Calculated properties

With r2SCAN, we obtain for CaZnGa₃ in #119 a volume of 19.1 Å³ per atom.
With HSE06, we obtain for In₂SnI₄ in #12 (at 2 GPa) a volume of 36.4 Å³ per atom.
With r2SCAN+rVV10, we obtain for Al₂Se₅ in #12 a volume of 24.9 Å³ per atom.
With HSE06, we obtain for Pd₂Au in #139 a volume of 15.8 Å³ per atom.
Calculations on LiMgN in #216 with LDA yield a volume of 9.9 Å³ per atom.
Calculations on FrCsAgAlCl₆ in #216 with PET-MAD-S 1.6 (machine-learned potential) yield a volume of 27.0 Å³ per atom.
Calculations on AlBN2 in Cm (-1.5% biaxial strain in the (001) plane) with LDA yield a volume of 8.6 Å³ per atom.
Calculations on Y4AsSb3 in Cmmm with LDA yield a volume of 26.6 Å³ per atom.
With MACE-MPA-0 (machine-learned potential), we obtain for Cd4Al2PNO4 in Cm a volume of 15.7 Å³ per atom.
Calculations on PbSi₅C₂ in #38 with GFN1-xTB (tight binding) yield a volume of 17.1 Å³ per atom.
Calculations on VW2B2 in P4/mbm with PET-OMAD-S (machine-learned potential) yield a volume of 10.7 Å³ per atom.
With r2SCAN+rVV10, we obtain for TaNb2N in Cmmm a volume of 14.8 Å³ per atom.